DFT results

HSE06 predicts that LaCu3Se3 [P-31m] has a calculated band gap of 2.00 eV.